orthorhombic Hf0.5Zr0.5O2 between TiN(111) electrodes with 5.6 more O per nm², Ti atom (bonded to 3 N at 2.00 to 2.09 Å, 1 F at 2.12 Å and 1 O at 2.19 Å; bonded to the added F; in the electrode's outer plane that the polarization points away from) at interstitial F (2.1 Å into the orthorhombic Hf0.5Zr0.5O2 from the electrode's outer plane that the polarization points away from) in a stack by LAK ΔSCF on r2SCAN geometries (remark: atoms' shifts narrowly missed their lab check; one small model of the interface; the oxide has a head-to-head domain wall) → Ti 2p core-level shift relative to the same atom in the defect-free structure -0.11 eV
monoclinic HfO2(001) slab confined between the (001) faces of two Ti3AlC electrodes, Ti atom (bonded to 2 C at 2.12 to 2.17 Å, 1 O at 2.13 Å and 2 Al at 2.78 to 2.92 Å; bonded to the added C; in the electrode's outer plane) at interstitial C (0.5 Å outside the electrode's outer plane) in a stack by PBEsol ΔSCF on r2SCAN geometries (remark: atoms' shifts narrowly missed their lab check; one small model of the interface; the stack's own moments are left out) → Ti 2p core-level shift relative to the same atom in the defect-free structure 0.02 eV, contribution of initial-state effects to the titanium 2p XPS shift compared with the same atom without the defect -0.10 eV, screening part of the defect-induced Ti 2p core-level shift (same atom, with vs. without the defect) 0.12 eV
wurtzite AlN (space group P63mc), Ge on Al's site next to Ti on Al's site, charge -2, atom: Ti with 4 N at 1.89 to 2.33 Å and 1 Ge at 2.40 Å, part of the defect by PBEsol ΔSCF on r2SCAN geometries (remark: such values missed their lab check, which had only other elements) → Ti 2p core-level shift with respect to Ti_Al in the +1 charge state -4.09 eV